{"formula": "BaPd2P4", "sg": "I4/mmm", "case": "on the lattice of BaNi2P4", "xc": "LAK", "density of states within about 0.2 eV of the Fermi energy [states/eV per atom]": 0.249}
{"formula": "Mg2Pd3Sb", "sg": "P-3m1", "case": "-2.4% biaxial strain in the (0001) plane", "xc": "vdW-DF", "density of states within about 0.2 eV of the Fermi energy [states/eV per atom]": 0.348, "E_strained − E_unstrained [meV/atom]": 10.66, "avg. in-plane stress (+ = tension) [GPa]": -3.889}